Computed values

Formula  Space group  Case  Theory  Remark  Result
C  Fd-3m  Nb on C's site, in its lowest form at each charge  DD-r²SCAN  -  lowest principal elastic dipole moment at charge +1 and E_F = E_v (positive sign: defect expands the lattice) 19.7 eV; elastic dipole P_mid (intermediate eigenvalue, positive for outward expansion of the crystal), charge +1, E_F = VBM 54.5 eV; largest elastic dipole eigenvalue at charge +1, Fermi energy at the valence-band maximum (positive if the lattice expands) 54.5 eV
zinc-blende SiGe  F-43m  interstitial C, an ordered alloy, charge +1, spin 1/2, about C2v symmetry, nucleus: Ge with 1 C at 1.88 Å and 2 Si at 2.33 Å, 1.88 Å from the atom with the most spin  hybrid DFT (HSE06)  sensitive to the k-mesh; rough, as it's sensitive to the k-mesh; the isotropic part lacks core polarization  isotropic ⁷³Ge hyperfine constant 14.1 MHz; b(⁷³Ge) (hyperfine tensor with A∥ = a + 2b) 0.38 MHz
Si(111) whose top-layer Si atoms each carry one H  -  etch step (*Si)SiF3 + H2O2(g) → *Si(OH) + SiF3(OH)(g) (H2O2 breaking the last Si-Si back bond; once the site has reacted with 2 HF), in-plane supercell area: 1.15 nm2  r²SCAN+rVV10  -  d_Si-O (new bond, product) 1.67 Å
breakdown of (CH3)2NNH2 already adsorbed on copper (111) into N(CH3)2* and NH2*  -  -  optB88-vdW//rev-vdW-DF2  not checked against measurements  reaction energy for separately adsorbed reactants and products -0.50 eV
Pt(111), with a quarter layer of O in fcc hollows (2×2)  -  etch step *Pt + *OH + HF(g) → *Pt-F + H2O(g) (HF turning OH into H2O; once the site has reacted with 1 HF), 1.07 nm² cell  r²SCAN+rVV10  its electronic state is in doubt  ZPVE correction to the activation barrier from the adsorbed state -0.02 eV; zero-point contribution to the energy of the transition state above the separated reactants 0.04 eV; zero-point energy contribution to the adsorption energy prior to reaction 0.06 eV; ZPE correction to the reaction energy (separated reactants → separated products) -0.01 eV
ZrO2:Ce (6.25 cat%) in the monoclinic P21/c phase  -  epitaxially strained to the (111) plane of the polar phase at +1% biaxial strain, in its own lowest-energy orientation, single Zr30Ce2O64 SQS  r²SCAN+rVV10  not checked against measurements  tr(ε^S)/3 (static, relative) 22.5; static ε^S_33 in the film frame, long axis at ~55° and twofold axis at ~55° to the film normal, normal within the obtuse monoclinic angle 23.8; direction-averaged optical permittivity 5.19; lowest principal clamped static permittivity ε^S 20.4; middle principal static relative permittivity at fixed strain 22.7; largest principal static relative permittivity ε^S 24.4
an isolated pair of neutral Mg and Ti atoms  -  lowest electronic state found, head-on collision, by centre-of-mass energy  scalar-relativistic Hartree-Fock  not checked against measurements  r_min at 3000 eV 0.264 Å
gaseous NiOCl⁻  -  anion of: chlorooxonickel  ωB97M-V//ωB97X-D3(BJ)  -  ground state multiplicity M 3
V_O near the interfaces of a Hf0.5Zr0.5O2/SiO2 bilayer on Si(001)  -  4.7 Å into the amorphous Hf0.5Zr0.5O2 from interface 3, the second interface of SiO2 with Hf0.5Zr0.5O2, at a site bonded to 2 Hf + 1 Zr, Fermi level at the VBM of Si, against O2 molecules  hybrid DFT (HSE06)  one site in one model; includes a wider rearrangement of the stack; not converged with the cell's size; not checked against measurements  ΔE_f, charge state +1 5.76 eV
amorphous Al2O3 surface bearing 7.2 OH groups per nm²  -  butylamine adsorbed, 1.11 nm² periodic slab model  transition-state theory on r²SCAN+rVV10  not checked against measurements; one patch of a glass that a learned potential made; the slab has a lower form  activation energy for molecular desorption from the Arrhenius equation at 250 °C 1.53 eV; lg(A/s⁻¹) for desorption of the undissociated molecule, T = 250 °C 18.3; log10[k_des,mol (s⁻¹)] at 150 °C 0.0; log10[k_des,mol (s⁻¹)] at 250 °C 3.5; log10[k_des,mol (s⁻¹)] at 350 °C 5.9; log10[k_des,mol (s⁻¹)] at 450 °C 7.6
H-saturated Ge(100)-2×1 (two H per dimer, one on each Ge)  -  band of the Ge-H stretch of GeH bonded to three Ge (3 modes per cell) at the reacting site before the step Ge-H* + MoO2Cl2 → Ge-MoO2Cl* + HCl, slab model with a cell area of 1.3 nm²  r²SCAN+rVV10  not checked against measurements; this method's intensities are noisy on Si and Ge, and weak ones by twofold or more  out-of-plane IR intensity per cell 88 km/mol
gas-phase metathesis Ni(C3H5)(C5H5) + SiH2Cl2 → NiH(C5H5) + SiHCl2CH2CHCH2  -  -  ωB97X-D3(BJ)  -  newly formed Ni–H bond distance in product 1 1.54 Å; Mayer's bond order for the new nickel-hydrogen bond in the first-listed product 0.97; Hirshfeld charge q(Ni) in the first product 0.21 e; Si–C internuclear separation for the new bond in the second-listed product 1.86 Å; Mayer bond order between the newly bonded Si and C atoms in the second product 1.08; Hirshfeld charge on Si in the second product 0.36 e